1. HfTi3N4 (Pm-3m): the Boltzmann equation for a metal (on r²SCAN's electron-phonon coupling, with PBEsol's spin-orbit correction) conduction-electron mean free path at 300 K calculated with r2SCAN plus any correction for spin-orbit interaction 3.1 nm, intrinsic (phonon-limited) resistivity ρ at 300 K 21.10 micro-ohm cm, line resistivity at 8 nm linewidth and 300 K (square cross-section, r2SCAN with any spin-orbit coupling correction) 26.0 micro-ohm cm, Drude relaxation time at 300 K (r2SCAN, with any spin-orbit correction) 4.0 fs, resistivity anisotropy ρ_max/ρ_min (r2SCAN, with any spin-orbit correction) 1.00, r2SCAN electron-phonon resistivity at 300 K in the lowest-resistivity direction, including any SOC correction 21.10 micro-ohm cm
2. PtSi₃P₂ (P1): r²SCAN theoretical energy gap 0.7 eV
3. Cu₂Ni₅Sb (I4/mmm): the Boltzmann equation for a metal (r²SCAN, scaled by Ziman's formula, with PBEsol's spin-orbit correction) phonon-limited resistivity at 77 K from the Ziman formula (r2SCAN, including any spin-orbit correction) 1.73 micro-ohm cm
4. CaAl2SnAs4 (I-42m): HSE06 theoretical minimum vertical gap between the valence and conduction bands 1.72 eV
5. (102̄) V₃LiO₈ surface (P2₁/m): r²SCAN (remark: perhaps lowered by a distortion) γ_surf 0.4 J/m²
6. ZnHg₂S₃ (Cmc2₁): HSE06 V/N 24 Å³ per atom
7. (113) GaCu₅Pd₂ surface (P4/mmm): r²SCAN work function φ 4.6 eV
8. AlGe2Bi (I-42d): r²SCAN+rVV10 V/N 28 Å³ per atom